{"compound": "PrNdTe", "space_group": "#139", "method": "rev-vdW-DF2", "volumetric mass density [g cm⁻³]": 7.61, "decomposition energy (negative if stable) [meV/atom]": -16, "density of states at the Fermi energy [per eV per atom]": 0.82}
{"compound": "Ti₂CuIn", "space_group": "#139", "method": "r2SCAN meta-GGA", "largest atom-resolved magnetic moment [μB]": 0.90, "net magnetization [T]": 0.00, "abs((N_↑ − N_↓)/(N_↑ + N_↓)) at E_F [%]": 0.00, "magnetic energy difference ΔE = E_other − E_FM (lowest-energy other order) [meV per magnetic atom]": -17}